Calculated properties

[DFT-r2SCAN] Cs2AuBi (space group Cmcm): ΔHf = -0.52 eV atom⁻¹
[DFT-r2SCAN] Ga3O2N (space group #64): ΔHf = -1.34 eV atom⁻¹
[DFT-r2SCAN] ZnGa2SiO6 (space group P4/nmm): ΔHf = -2.09 eV atom⁻¹
[r2SCAN+rVV10] AsF3 (space group #62): ΔHf = -2.29 eV atom⁻¹
[DFT-r2SCAN] Cr2ZnGe (space group P213), no spin: ΔHf = 0.39 eV atom⁻¹
[r2SCAN+U] NiV2O5 (space group Cmcm): ΔHf = -2.13 eV atom⁻¹
[DFT-r2SCAN] InRuO3 (space group R32): ΔHf = -1.29 eV atom⁻¹
[DFT-r2SCAN] Li2CuNbS4 (space group #82): ΔHf = -1.11 eV atom⁻¹
[r2SCAN+rVV10] Au2O3Se3S (space group P1): ΔHf = -0.57 eV atom⁻¹
[r2SCAN+U] ZnPtCrO3 (space group #8): ΔHf = -1.59 eV atom⁻¹
[DFT-r2SCAN] ScTi3N5 (space group #2): ΔHf = -1.74 eV atom⁻¹
[r2SCAN+U] LiNiPO4 (space group #9): ΔHf = -2.19 eV atom⁻¹
[DFT-r2SCAN] IrSi2 (space group #225): ΔHf = -0.53 eV atom⁻¹
[r2SCAN+rVV10] Bi2NiS4 (space group R-3m): ΔHf = -0.37 eV atom⁻¹
[r2SCAN+U+rVV10] BiCoMn2O6 (space group P2/c): ΔHf = -1.66 eV atom⁻¹
[DFT-r2SCAN] ScIrSbTe5 (space group #11): ΔHf = -0.59 eV atom⁻¹
[DFT-r2SCAN] SrGa2GeN4 (space group #121): ΔHf = -0.49 eV atom⁻¹
[DFT-r2SCAN] Ir2Si3 (space group #11): ΔHf = -0.61 eV atom⁻¹
[DFT-r2SCAN] Au2IrO3 (space group #12): ΔHf = -0.32 eV atom⁻¹
[r2SCAN+rVV10] GeMo2O7 (space group P21): ΔHf = -2.03 eV atom⁻¹
[DFT-r2SCAN] Ta2MoFe6 (space group #141): ΔHf = -0.03 eV atom⁻¹
[DFT-r2SCAN] Mn2GeC (space group #194): ΔHf = -0.07 eV atom⁻¹
[r2SCAN+U] Fe3O4 (space group #12): ΔHf = -1.63 eV atom⁻¹; vs measured: Fe3O4 (Fd-3m): formation enthalpy -1118.4 kJ/mol
[DFT-r2SCAN] MnAu6Zn (space group #63): ΔHf = -0.17 eV atom⁻¹
[r2SCAN+U] VO2 (space group #14): ΔHf = -2.45 eV atom⁻¹; vs measured: formation enthalpy -2.486 eV/atom (298 K)
[r2SCAN+U] Li4MnO3 (space group #194): ΔHf = -1.97 eV atom⁻¹
[r2SCAN+rVV10] MgAuInSe2 (space group #11): ΔHf = -0.82 eV atom⁻¹
[r2SCAN+U] LuMnBO5 (space group #14): ΔHf = -2.81 eV atom⁻¹
[DFT-r2SCAN] ZnPdScF7 (space group #2): ΔHf = -2.85 eV atom⁻¹
[DFT-r2SCAN] BaMn3S4 (space group #166): ΔHf = -1.26 eV atom⁻¹
[DFT-r2SCAN] ZrCo3Ge3 (space group #12): ΔHf = -0.04 eV atom⁻¹
[DFT-r2SCAN] MnAl3C3 (space group #160): ΔHf = 0.00 eV atom⁻¹